Simulation summary

Crystal & Symmetry & Functional & Remark & Mg2TaPd9–Cd2TaPd9 mixing energy (P4/mmm endmembers as reference) [meV/atom] \\
\hline
MgCdTaPd9 & I4/mmm, #139 & optPBE-vdW & doubtful: it includes the strain energy of another functional's geometry & 3.204 \\